Calculated properties

PbGe4O9 in C2, neutral hydrogen in an interstitial position (H_i), 28-atom cell, from the pure elements by optB88-vdW (remark: doubtful: it includes the strain energy of another functional's geometry) → defect formation enthalpy ΔHf 1.3 eV
Ga2BP3 in P3m1 by hybrid DFT (HSE06) → cell volume per atom 17 A^3/atom
Ca2RhNi3Sb4 in P-4m2, neutral Sb-on-Ca antisite, 30-atom cell by MS-PBEl → average DOS within approximately ±0.4 eV of the Fermi level 0.545 states/eV per atom
SnGeO4 in Cmmm, oxygen-site arsenic (AsO) (next to 2 Ge and 1 Sn), 1 in 16 by hybrid DFT (HSE06) → calculated largest eigenvalue gap in the neighborhood of the Fermi level 0.699 eV, calculated HOMO-LUMO energy gap ΔEHL 0.699 eV, total spin magnetic moment of the cell 1 Bohr magnetons, maximum atom-resolved spin moment 0.456 Bohr magnetons
intermetallic Y3RuAu2 in P4/mmm, neutral gold-on-yttrium antisite defect (AuY) (8-fold site), 24-atom cell, from the pure elements by DFT-PBEsol (remark: doubtful) → defect formation enthalpy ΔHf 1.2 eV
intermetallic TiCu2Ga in Fm-3m, copper-site platinum (PtCu), 1 in 16 by mBEEF → average DOS within approximately ±0.4 eV of the Fermi level 0.372 states/eV per atom
LiRh4GaO8 (lithium rhodium gallium oxide) in F-43m, neutral rhodium-on-gallium antisite defect (RhGa), 56-atom cell by BLYP → total spin magnetic moment of the cell 2 Bohr magnetons, maximum atom-resolved spin moment 1.555 Bohr magnetons
AlBAs2 (100) surface in P-4m2, 12.8 Å film by r²SCAN+D3(BJ)-ATM → ionization energy 4.8 eV
intermetallic Ru3CuAl2 in P-3m1 by DFT-PBEsol → cell volume per atom 13 A^3/atom
CoLaPoO6 (11-20) surface in P312, 10.4 Å film by DFT-PBEsol → maximum atom-resolved spin moment 1.174 Bohr magnetons
Hf2Ti5C2N5 in C2/m, neutral titanium vacancy defect (VTi) (site 2 of 3), 42-atom cell by DFT (r2SCAN) → mean radial displacement of the defect's first coordination shell (positive outward) 0.101 Å, maximum host-atom displacement Δr_max 0.131 Å
intermetallic MoCr (010) surface in Cmmm, 8.5 Å film by DFT (LDA) (remark: doubtful: it includes the strain energy of another functional's geometry) → γ_surf 3.2 J m-2
ScAgAs2 (scandium silver arsenide), slab model of the (101) surface, about 11 Å thick (on the ordered crystal's own axes), with Cd for the outermost Ag by TASK → calculated VBM–CBM gap 0.0 eV
Rb5CuSb2 (rubidium copper antimonide) in R-3m by PET-OMat-S+D3(BJ) (machine-learned potential) → bulk modulus 15 GPa
Ti2PtNiSi2 (titanium platinum nickel silicide) in R3m by DD-PBE0 → calculated largest eigenvalue gap in the neighborhood of the Fermi level 1.122 eV, calculated HOMO-LUMO energy gap ΔEHL 1.122 eV
Sc3NO3 (010) surface in P21/m, 7.8 Å film by hybrid DFT (HSE06) → γ_surf 2.0 J m-2